DFT results

Calculations on a freestanding sheet of rhombohedral GeBi2Te4 (space group R-3m, rhombohedral) (2-layer stack) with r2SCAN+rVV10 yield an average distance from each atom to its closest neighbor of 3.027 Å, a z_max − z_min of the atomic positions of 25.03 Å and a mean interlayer distance of 14.03 Å.
With PW91, we obtain for a freestanding sheet of hafnium zirconium vanadium sulfide HfZrV2S8 a net magnetic moment μ of 0.17 Bohr magnetons per atom.
Calculations on tetragonal Cs4Li2InGaCl12 (space group I4/mmm, tetragonal) with PET-OMat-S (machine-learned potential) yield a highest Γ-point phonon frequency of the simulation cell of 365.4 cm^-1.
With HSE06@PBE, we obtain for the tetragonal potassium magnesium antimonide KMgSb(1 0 0) surface (space group P4/nmm, tetragonal) (14.5-Å-thick slab) an ionization potential of 3.97 eV.
As measured, W (Im-3m) has a bulk modulus of 307 GPa. With DFT (PBE), we obtain for cubic tungsten (W) (space group Im-3m, cubic) a compression modulus of 304 GPa.
With DFT (PBEsol), we obtain for monoclinic InGaSc2Al2N6 (space group Cm, monoclinic) (remark: doubtful) a hole effective mass (harmonic mean over directions) of 1.250 mₑ.
With DFT-LDA, we obtain for orthorhombic WSiGe (space group Cmmm, orthorhombic) an atomic volume of 13.9 Å^3/atom.
As measured, CdS (P63mc) has an electron affinity of 4.5 eV. Calculations on the wurtzite cadmium sulphide(11-20) surface (4.1-Å-thick slab) with DFT (PBEsol) yield an electron affinity of 3.79 eV.
With SevenNet-l3i5 (machine-learned potential), we obtain for the zinc-blende cadmium selenide(1 1 0) surface (4.4-Å-thick slab) a specific surface energy of 0.22 J/m^2.
With RPBE, we obtain for Te substituting for Se in ZrTiCSe (space group R3m) (1 in 7) a D(E) averaged from about 0.4 eV below to about 0.4 eV above E_F of 0.384 states/eV per atom.
Calculations on the (110) surface of rock-salt SnSe (space group Fm-3m) (10.5 Å film) with SCAN (remark: doubtful: it includes the strain energy of another functional's geometry) yield a specific surface energy of 0.39 J/m^2.
With HSE06@PBE, we obtain for the monoclinic GeSiO4(0 0 1) surface (space group C2, monoclinic) (6.3-Å-thick slab) an electron affinity of 4.77 eV.